At the GGA-PBE level, a neutral P vacancy in In2Al2N3P (Cm) (32-atom cell, from the pure elements) (remark: doubtful: it includes the strain energy of another functional's geometry) shows an E_f of 1.89 eV.